Simulation summary

Fd-3m Ge(100) on Fm-3m Ba2MgWO6(100) / r²SCAN+rVV10 / work of separation: 1.33 J/m² / shortest distance across: 1.85 Å / interface dipole: 3.02 eV
MgS(100)/Si(110) interface, fit 2 / r²SCAN+rVV10 / work of separation: 0.705 J/m² / shortest distance across: 2.39 Å / interface dipole: -2.06 eV
TiN(100)/rhombohedral InSe(0001) interface / r²SCAN+rVV10 (remark: this method failed a lab check: work of separation) / work of separation: 0.520 J/m²
Si3Ge(110) [diamond structure (100)]/BaTe2(101) heterointerface / r²SCAN+rVV10 with HSE06 band edges / valence offset (film less substrate): 0.173 eV / conduction offset (film less substrate): -0.0821 eV
TiO2-terminated SrTiO3(001) covered by NiAl(110) / r²SCAN+rVV10 (remark: this method failed a lab check: a work of adhesion's change between two substrates) / work of separation: 1.41 J/m² / work of adhesion (at most twice the metal's surface energy): 1.41 J/m² / contact angle: 107 degrees
BaMg2P2(10-11)/hexagonal CdS(10-10) interface / r²SCAN+rVV10 / work of separation: 0.760 J/m² / shortest distance across: 2.54 Å / interface dipole: -1.73 eV
SrGa4(103)/BaAl2Te4(100) Schottky contact / r²SCAN+rVV10 with HSE06 band edges (remark: this method failed a lab check: a barrier's change between two metals on one substrate) / electron barrier: 0.343 eV / hole barrier: 1.67 eV
ZrS2(0001)/CaMg2As2(0001) interface / r²SCAN+rVV10 / work of separation: 0.521 J/m² / shortest distance across: 2.69 Å / interface dipole: 1.33 eV